DFT results

RPBE//r2SCAN+rVV10 gives the removal of one surface atom as SiBr4(g) on clean (2×2) adatom-reconstructed Si(111) surface, with rest atoms, after uptake of 3.9 Br atoms/nm² (surface area of 1.53 nm² per cell) (remark: not checked against measurements; an upper bound) an E$_{removal}$ (easiest site found, any ligands from the surface) of 4.47 eV.